Computed values

ZrSiTe in P4/nmm, scheme: MBD-FI, parts: layers / the tool for HSE06 with many-body dispersion / HSE06 interlayer binding energy without van der Waals correction -2.9 meV/Å²
SiTe in Cmc21, scheme: MBD-FI, parts: layers / HSE06 without dispersion (on r²SCAN+rVV10's structures) / HSE06 interlayer binding energy without van der Waals correction 0.7 meV/Å²
Nb₃Se₂ in I4/mmm, No. 139, scheme: MBD-FI, parts: layers / the tool for HSE06 with many-body dispersion / HSE06 interlayer binding energy without van der Waals correction -0.9 meV/Å²
1T-HfSe₂, scheme: MBD-FI, parts: layers / the tool for HSE06 with many-body dispersion / HSE06 interlayer binding energy without van der Waals correction -2.2 meV/Å²